We ran PBEsol Born charges on the cell's unreacted Si-H bonds (9, held in place) around the step SiH3* → SiH* + H2(g) (at two bonded surface atoms (Si-SiH3 and Si-H)) on otherwise H-terminated Si(110) (1.3 nm² cell) (remark: not checked against measurements; the product may have lower forms; rough, from few k-points) and found that its total stretching-mode intensity I_IR after the reaction step (surface-normal field) is 49 km/mol.
We ran PBEsol Born charges on the cell's unreacted Ge-H bonds (9, held in place) around the step SiH3CH3(g) → SiH2CH3* + H* (at two bonded surface atoms (bare Ge and bare Ge)) on otherwise H-terminated Ge(110) (1.4 nm² cell) (remark: not checked against measurements; rough, from few k-points) and found that its total IR intensity of their stretching modes before the reaction step (electric field normal to the surface) is 135 km/mol.
We ran PBEsol Born charges on the cell's unreacted O-H bonds (11, held in place) around the step O-H* + O-HfCl3* → (O)2HfCl2* + HCl (earlier: HfCl4 binds at O-H and loses Cl as HCl) on α-Al2O3(0001) (hydroxylated, bridging OH: 15.3 nm⁻²) (1.4 nm² cell) (remark: not checked against measurements; the product may have lower forms; rough, from few k-points) and found that its total stretching-mode intensity I_IR after the reaction step (surface-normal field) is 53 km/mol.
When the cell's unreacted O-H bonds (4, held in place) around the step O-H* + SiCl4 → O-SiCl3* + HCl on SiO2 (amorphous, surface OH: 4.1 nm⁻²) (1.5 nm² cell) is calculated with PBEsol Born charges (remark: not checked against measurements; one small patch, and a learned potential made the glass; rough, from few k-points), the total IR intensity of their stretching modes before the reaction step (electric field normal to the surface) is 34 km/mol.
When the cell's unreacted Ge-H bonds (3, held in place) around the step Si-H* + HfCl4 → Si-HfCl3* + HCl on H-passivated Si0.5Ge0.5(100)-2×1 surface with one H atom per dimer atom (1.2 nm² cell) is calculated with PBEsol Born charges (remark: not checked against measurements; one random arrangement of the alloy; the product may have lower forms; rough, from few k-points), the total stretching-mode intensity I_IR after the reaction step (surface-normal field) is 40 km/mol.